Computed values

Formula  Space group  Functional  Remark  E_mix (ref. YScSb and LaScSb, both P4/nmm) [meV per atom]
LaYSc₂Sb₂  Imma, no. 74  WC  doubtful: it includes the strain energy of another functional's geometry  16.34